{"formula": "GeSi11", "sg": "P3m1, no. 156", "xc": "TPSS", "remark": "doubtful: it includes the strain energy of another functional's geometry", "formation energy from the elements [eV per atom]": 0.02}
{"formula": "Ag2ZnGeTe2Se2", "sg": "P1, no. 1", "xc": "vdW-DF-C09", "formation energy from the elements [eV per atom]": -0.11}
{"formula": "MgAg2SbS4", "sg": "I-42m, no. 121", "xc": "r2SCAN+SOC", "remark": "doubtful: it includes the strain energy of another functional's geometry", "formation energy from the elements [eV per atom]": -0.48}
{"formula": "ZrGe3S2Se6", "sg": "Pm", "xc": "rVV10", "formation energy from the elements [eV per atom]": -0.41}
{"formula": "ScTiZr6Cu4", "sg": "I4mm", "xc": "HSE06 hybrid DFT", "formation energy from the elements [eV per atom]": -0.11}
{"formula": "PtCu2Al3", "sg": "Cmmm, no. 65", "xc": "SCAN", "remark": "doubtful: it includes the strain energy of another functional's geometry", "formation energy from the elements [eV per atom]": -0.64}
{"formula": "HfNb3S6", "sg": "R-3", "xc": "r2SCAN-L", "remark": "doubtful: it includes the strain energy of another functional's geometry", "formation energy from the elements [eV per atom]": -1.29}
{"formula": "Rb2Cu2SSe", "sg": "Amm2, no. 38", "xc": "r2SCAN+D3(BJ)", "formation energy from the elements [eV per atom]": -0.84}